Calculated properties

r2SCAN with HSE06 band edges gives interstitial F in Rb2MoO2F4 (Ama2) (in the growth that favours it most) an E_form (EF at midgap) of 1.96 eV. r²SCAN gives a Sn-for-In substitution next to a W-for-In substitution in cubic In2O3 a transition level (+4/+3) above Ev of 1.50 eV. HSE predicts that the monoclinic AgAlSeS (110) surface (Cc, monoclinic) (top layer S, then Al, from the bulk band edges) has a valence band maximum below the vacuum level of 6.69 eV. r2SCAN with HSE06 band edges gives a vacancy on the W sublattice in monoclinic RbLaW2O8 (C2/m, monoclinic) (crystallographic site 4i, (x, y, z) = (0.3, 0, 0.07)) a ZPL for capture of a valence-band hole (initial charge state -3) of 2.88 eV, a relaxation energy for hole capture in charge state -3 of 1.19 eV, an Eem (radiative h⁺ capture, initial charge -3) of 1.69 eV and a full width at half maximum of the emission band at 300 K for hole capture at charge -3 of 0.66 eV. r²SCAN gives a neutral Nb vacancy in Nb2CAs MAX phase (P63/mmc) (Nb-rich) an unrelaxed E_form of 3.50 eV and a ΔM_net of 0.0 Bohr magnetons. HSE gives a Cr-for-Cu substitution in monoclinic Cu2CdSiTeSe3 (Cm, monoclinic) a donor level (+1/0) above Ev of 0.67 eV and a donor ionization energy (+1/0) of 0.71 eV. r²SCAN predicts that the tetragonal CeAg2Ge2 (001) surface (I4/mmm, tetragonal) (top layer half a layer of Ag, then Ge) has a sphere-integrated magnetic moment of the topmost cerium atoms of 0.99 Bohr magnetons. r2SCAN+rVV10 with HSE06 band edges predicts that a vacancy on the Tm sublattice in monoclinic Na3Tm2InSe6 (C2/m, monoclinic) (remark: further charges may be stable) has a number of unpaired non-4f electrons (q = +3) of 0.00, a number of unpaired non-4f electrons (q = +2) of 1, a number of unpaired non-4f electrons (q = +1) of 0.00, a number of unpaired non-4f electrons (q = -2) of 1 and a number of unpaired non-4f electrons (q = -3) of 0.00. r²SCAN gives the (103) surface of AgCuHgSiSe4 (I-4) (ending in Se over Si, from the bulk band edges) a CBM depth below vacuum of 5.15 eV. HSE predicts that a vacancy on the P sublattice in tetragonal ordered In0.5Al0.5P (I-42d, tetragonal) has a transition level (+3/+1) above Ev of 0.27 eV, a transition level (+3/+1) below Ec of 2.09 eV, a transition level (+1/-1) above Ev of 1.57 eV and a transition level (+1/-1) below Ec of 0.79 eV. r²SCAN gives Al at infinite dilution in epsilon-CoSi (remark: it replaces Si) a solution energy at the solubility limit of 0.20 eV and a relaxation volume ΔV_rel of 2.3 Å³ per solute atom. r²SCAN gives the Heusler Co2HfGa (111) surface (top layer Co, then Ga) a work function Φ of 3.66 eV.